hexagonal MgTlCl3 (P6_3/mmc, hexagonal); DFT-PBEsol; formation enthalpy -1.54 eV per atom
zinc-blende Si0.5Ge0.5; MACE-MPA-0 (machine-learned potential); formation enthalpy 0.03 eV per atom